Within ωB97M-V//ωB97X-D3(BJ), gaseous TiCl2(OtBu) (name: (tert-butoxo)dichlorotitanium) is found to have a Ti 3d share of the orbital emptied by vertical ionization of 79 %, a Ti 4s share of the orbital emptied by vertical ionization of 12 %, a share of the orbital emptied by vertical ionization that lies outside the free atoms' occupied shells of 6 % and a root-mean-square radius of the orbital emptied by vertical ionization of 1.2 Å.
Within ωB97M-V//ωB97X-D3(BJ), gaseous Ti(C5Me5)(OMe) (name: methoxo(pentamethylcyclopentadienyl)titanium) is found to have a Ti 3d share of the orbital emptied by vertical ionization of 60 %, a Ti 4s share of the orbital emptied by vertical ionization of 34 % and a root-mean-square radius of the orbital emptied by vertical ionization of 1.6 Å.
gaseous TiCl(NH2) (name: amidochlorotitanium) was studied in ωB97M-V//ωB97X-D3(BJ), where its Ti 3d share of the orbital emptied by vertical ionization equals 54 %, its Ti 4s share of the orbital emptied by vertical ionization equals 38 % and its root-mean-square radius of the orbital emptied by vertical ionization equals 1.5 Å.
gaseous Ti(OMe)3 (name: trimethoxotitanium) was studied in ωB97M-V//ωB97X-D3(BJ), where its Ti 3d share of the orbital emptied by vertical ionization equals 76 %, its Ti 4s share of the orbital emptied by vertical ionization equals 17 %, its share of the orbital emptied by vertical ionization that lies outside the free atoms' occupied shells equals 5 % and its root-mean-square radius of the orbital emptied by vertical ionization equals 1.2 Å.
Within ωB97M-V//ωB97X-D3(BJ), gaseous TiCp(OMe)2 (name: (cyclopentadienyl)dimethoxotitanium) is found to have a Ti 3d share of the orbital emptied by vertical ionization of 83 %, a Ti 4s share of the orbital emptied by vertical ionization of 9 %, a share of the orbital emptied by vertical ionization that lies outside the free atoms' occupied shells of 4 % and a root-mean-square radius of the orbital emptied by vertical ionization of 1.2 Å.
gaseous TiOF (name: fluorooxotitanium) was studied in ωB97M-V//ωB97X-D3(BJ), where its Ti 3d share of the orbital emptied by vertical ionization equals 88 %, its share of the orbital emptied by vertical ionization that lies outside the free atoms' occupied shells equals 8 % and its root-mean-square radius of the orbital emptied by vertical ionization equals 1.1 Å.
gaseous TiCp(NMe2) (name: (cyclopentadienyl)(dimethylamido)titanium) was studied in ωB97M-V//ωB97X-D3(BJ), where its Ti 3d share of the orbital emptied by vertical ionization equals 72 %, its Ti 4s share of the orbital emptied by vertical ionization equals 21 % and its root-mean-square radius of the orbital emptied by vertical ionization equals 1.4 Å.
Within ωB97M-V//ωB97X-D3(BJ), gaseous TiF3(NH3) (name: amminetrifluorotitanium) is found to have a Ti 3d share of the orbital emptied by vertical ionization of 78 %, a F 2p share of the orbital emptied by vertical ionization of 11 %, a share of the orbital emptied by vertical ionization that lies outside the free atoms' occupied shells of 9 % and a root-mean-square radius of the orbital emptied by vertical ionization of 1.1 Å.
Within ωB97M-V//ωB97X-D3(BJ), gaseous Ti(NMe2)2 (name: bis(dimethylamido)titanium) is found to have a Ti 3d share of the orbital emptied by vertical ionization of 50 %, a Ti 4s share of the orbital emptied by vertical ionization of 44 % and a root-mean-square radius of the orbital emptied by vertical ionization of 1.7 Å.
Within ωB97M-V//ωB97X-D3(BJ), gaseous TiFCl2 (name: dichlorofluorotitanium) is found to have a Ti 3d share of the orbital emptied by vertical ionization of 77 %, a Ti 4s share of the orbital emptied by vertical ionization of 12 %, a Cl 3p share of the orbital emptied by vertical ionization of 4 %, a share of the orbital emptied by vertical ionization that lies outside the free atoms' occupied shells of 6 % and a root-mean-square radius of the orbital emptied by vertical ionization of 1.1 Å.
Within ωB97M-V//ωB97X-D3(BJ), gaseous TiF2(OH) (name: difluoro(hydroxo)titanium) is found to have a Ti 3d share of the orbital emptied by vertical ionization of 75 %, a Ti 4s share of the orbital emptied by vertical ionization of 16 %, a share of the orbital emptied by vertical ionization that lies outside the free atoms' occupied shells of 6 % and a root-mean-square radius of the orbital emptied by vertical ionization of 1.1 Å.